Computed values

BEEF-vdW predicts that Ga₄SiO₈(001) [C2/m] (t_film = 15.1 Å) has an ionization energy of 6.9 eV.
PBEsol gives a (010) film of MnFe3Co (about 8 Å thick (on the ordered crystal's own axes)) a N(E) within ~0.2 eV of E_F of 1.265 states/eV per atom, a spin polarization near the Fermi level of 13.31 % and a max. atomic spin moment m_s of 2.484 μ_B.
r2SCAN predicts that Pt₄Sn [I4/m] has a ΔE_f of -0.2 eV/atom.
PBEsol gives BaSiF₆(110) [Fm-3m] (t_film = 12.1 Å) a specific surface energy of 0.5 J/m^2.
MS-B86bl gives a (100) film of CaAu2GaAl (about 8 Å thick, with Zn for the outermost Al) a work function Φ of 3.6 eV.
PET-MAD-S 1.6 (machine-learned potential) gives the (11-20) surface of SrGeF6 [R-3m] (3.6 Å film) a specific surface energy of 0.3 J/m^2.
r2SCAN predicts that a hafnium atom occupying a gadolinium lattice site (6-fold site) in Gd₇RuI₁₂ [R-3] (site fraction 1/14) has a total magnetization of the cell of 100 μ_B and a max. atomic spin moment m_s of 7.323 μ_B.
HSE06 gives a germanium atom occupying a silicon lattice site (8-fold site) in Sc₂Pt₄AlSi₃ [P-4m2] (site fraction 1/12) a substitution energy of 0.4 eV.
r2SCAN+SOC predicts that neutral antisite silicon on the germanium sublattice (site 4 of 7) in Ge₇Si₂C₃ [Cm] (36-atom host supercell) has a N(E) within ~0.4 eV of E_F of 0.049 states/eV per atom.
r2SCAN gives BaRh₄SO₇ [Cm] (dopant pair: middle) (remark: doubtful: the cells may differ in a second way, such as a distortion that only some of them made, so their differences needn't come from the stated change) an E_int of the pair (< 0 for attraction) of 0.263 eV.
r2SCAN gives RbK₄CuSb₂(10-10) [R-3m] (t_film = 8.5 Å) a work function Φ of 2.4 eV.
HSE06 predicts that Co₂CrS₄ [P-42m] (remark: doubtful: it includes the strain energy of another functional's geometry) has a ΔE_f of -0.4 eV/atom.